Simulation summary

## surface reaction WCl5_ads → WCl4_ads + Cl_ads on single-crystal W(110)
harmonic transition-state theory on r2SCAN+rVV10//rev-vdW-DF2 results
remark: the same calculation in rev-vdW-DF2 missed its lab check on barriers; it probably has a faster way to split
log10 of the forward rate constant in s⁻¹ (200 °C): 12.1
log10 of the forward rate constant in s⁻¹ (300 °C): 12.2
log10 of the forward rate constant in s⁻¹ (400 °C): 12.3
log10 of the backward rate constant in s⁻¹ (300 °C, per site at unit coverages): 4.0
log10 of the reaction probability per collision from the gas (300 °C): 0.0

## dissociation of WOF⁻ into WF⁻ and O in the gas phase
ωB97M-V//ωB97X-D3(BJ) results
remark: not checked against measurements; a ground state's spin is unsure
dissociation energy at 0 K: 8.20 eV

## the reaction WO(OH)Cl2* → WO2Cl2* + H* on Si-terminated tetragonal WSi2(112)
RPBE//rev-vdW-DF2 results
remark: this method puts whole depositions too far uphill; the surface itself rearranges
reaction energy (each species adsorbed separately): -1.10 eV

## low-density a-InGaZnO4 (ρ = 4.75 g/cm³), In atom (neighbours O at 2.00, 2.06, 2.09 and 2.13 Å; nearest metal In at 3.26 Å; 2.4 Å from the defect) at an O vacancy (charge +2; the missing O was bonded to 3 In and 1 Ga; nearest metals In at 2.4 Å, In at 2.6 Å, Ga at 2.7 Å, In at 3.0 Å and Zn at 3.6 Å)
r2SCAN results
remark: such values missed their lab check, which had only other elements; a learned potential made the glass; the structure isn't a minimum in HSE06; includes a lasting rearrangement of the glass
quadrupole coupling C_Q of ¹¹⁵In: -273 MHz
field-gradient asymmetry η: 0.56